{"formula": "B2 RuAl", "sg": "Pm-3m, no. 221", "xc": "DFT (PBE)", "average DOS within approximately ±0.2 eV of the Fermi level [states/eV per atom]": 0.813, "⟨v_F⟩ [10⁵ m/s]": 5.455}
{"formula": "Ru2PtNi", "sg": "P2/m", "xc": "r2SCAN meta-GGA", "average DOS within approximately ±0.2 eV of the Fermi level [states/eV per atom]": 1.464, "⟨v_F⟩ [10⁵ m/s]": 3.146}
{"formula": "Ta2NbRu3", "sg": "P4/mmm", "case": "+1.5% shear strain between [100] and [001]", "xc": "DFT (PBEsol)", "average DOS within approximately ±0.2 eV of the Fermi level [states/eV per atom]": 0.759, "energy difference ΔE with respect to the unstrained lattice [meV per atom]": 0.892, "σ_shear [GPa]": 1.197}
{"formula": "VGe2Sb", "sg": "R3m", "case": "+1.6% biaxial strain in the (0001) plane, other dimensions held", "xc": "DFT (PBEsol)", "average DOS within approximately ±0.2 eV of the Fermi level [states/eV per atom]": 0.787, "⟨v_F⟩ [10⁵ m/s]": 2.433, "energy difference ΔE with respect to the unstrained lattice [meV per atom]": 4.449, "⟨σ_∥⟩ (tension positive) [GPa]": 2.321}
{"formula": "TiNiSi2 (titanium nickel silicide)", "sg": "P4/mmm, no. 123", "xc": "LDA (VWN)", "average DOS within approximately ±0.2 eV of the Fermi level [states/eV per atom]": 0.473, "⟨v_F⟩ [10⁵ m/s]": 4.310}
{"formula": "ZrSeTe", "sg": "P63mc, no. 186", "case": "in the unit cell of MoSeTe", "xc": "PBE+D3(BJ)", "average DOS within approximately ±0.2 eV of the Fermi level [states/eV per atom]": 0.892}
{"formula": "NbS2", "case": "sheet", "xc": "DFT-LDA", "average DOS within approximately ±0.2 eV of the Fermi level [states/eV per atom]": 0.597}
{"formula": "Zr-Mo-Ga-Sn compound Zr3Mo3GaSn", "sg": "R3, no. 146", "case": "+2.25% strain applied along the [1-100] axis", "xc": "DFT-LDA", "average DOS within approximately ±0.2 eV of the Fermi level [states/eV per atom]": 1.036, "energy difference ΔE with respect to the unstrained lattice [meV per atom]": 2.291, "applied uniaxial stress (σ > 0 for tension) [GPa]": 2.725}
{"formula": "Hf-Fe compound HfFe2", "sg": "Fd-3m, no. 227", "xc": "DFT (PBEsol)", "remark": "doubtful", "average DOS within approximately ±0.2 eV of the Fermi level [states/eV per atom]": 0.817}
{"formula": "LuNiC2", "sg": "Amm2", "xc": "revTPSS", "average DOS within approximately ±0.2 eV of the Fermi level [states/eV per atom]": 0.270, "⟨v_F⟩ [10⁵ m/s]": 3.977}
{"formula": "L12-ordered Cu3Ag", "case": "-2% (001) biaxial strain", "xc": "DFT (PBEsol)", "average DOS within approximately ±0.2 eV of the Fermi level [states/eV per atom]": 0.274, "energy difference ΔE with respect to the unstrained lattice [meV per atom]": 6.529, "⟨σ_∥⟩ (tension positive) [GPa]": -3.600}
{"formula": "fluorite-type PtAl2", "sg": "Fm-3m, no. 225", "xc": "DFT-LDA", "average DOS within approximately ±0.2 eV of the Fermi level [states/eV per atom]": 0.398, "⟨v_F⟩ [10⁵ m/s]": 9.842}